First-principles data

[r2SCAN+rVV10] C13H18N2O2S (P-1): mean atoms-in-molecules (AIM) charge on C = 0.03 e, mean atoms-in-molecules (AIM) charge on H = 0.06 e, mean atoms-in-molecules (AIM) charge on O = -1.39 e, mean atoms-in-molecules (AIM) charge on N = -0.92 e, mean atoms-in-molecules (AIM) charge on S = 3.17 e
[r²SCAN] Ca2Pd3Ga4 (Cmce): mean atoms-in-molecules (AIM) charge on Ca = 1.37 e, mean atoms-in-molecules (AIM) charge on Pd = -0.91 e, mean atoms-in-molecules (AIM) charge on Ga = 0.00 e
[r2SCAN+U+rVV10] monoclinic NiH₂P₂O₆·6H₂O (P2₁/c): mean atoms-in-molecules (AIM) charge on Ni = 1.42 e, mean atoms-in-molecules (AIM) charge on H = 0.64 e, mean atoms-in-molecules (AIM) charge on P = 3.05 e, mean atoms-in-molecules (AIM) charge on O = -1.37 e
[r²SCAN] ZrTi2Pd4As4 (Pm): mean atoms-in-molecules (AIM) charge on Zr = 1.66 e, mean atoms-in-molecules (AIM) charge on Ti = 1.48 e, mean atoms-in-molecules (AIM) charge on Pd = -0.43 e, mean atoms-in-molecules (AIM) charge on As = -0.72 e